According to HSE06+SOC, holes in K<sub>2</sub>GeAs<sub>2</sub> [Ibam] has a thermoelectric power (TEP) at 300 K with doping of 1e+18 per cubic centimetre of 566 μV K⁻¹, a thermoelectric power (TEP) at 300 K with doping of 1e+19 per cubic centimetre of 369 μV K⁻¹, a thermoelectric power (TEP) at 300 K with doping of 1e+20 per cubic centimetre of 188 μV K⁻¹ and a thermoelectric power (TEP) at 300 K with doping of 1e+21 per cubic centimetre of 69 μV K⁻¹.

According to r²SCAN+SOC, electrons in SrMg5Sb4 [P-3m1] (remark: The undoped crystal's own electrons and holes change the coefficient by 10 μV/K or more up to 10¹⁹ per cm³ at 900 K, and the second set's often at heavier doping and lower temperature too. Those values hang on the gap, and on giving electrons and holes the same relaxation time. r2SCAN usually makes a gap too narrow. HSE06 gives these bands a gap of 0.71 eV) has a thermoelectric power (TEP) at 300 K with doping of 1e+18 per cubic centimetre of -516 μV K⁻¹, a thermoelectric power (TEP) at 300 K with doping of 1e+19 per cubic centimetre of -319 μV K⁻¹, a thermoelectric power (TEP) at 300 K with doping of 1e+20 per cubic centimetre of -133 μV K⁻¹ and a thermoelectric power (TEP) at 300 K with doping of 1e+21 per cubic centimetre of -20 μV K⁻¹.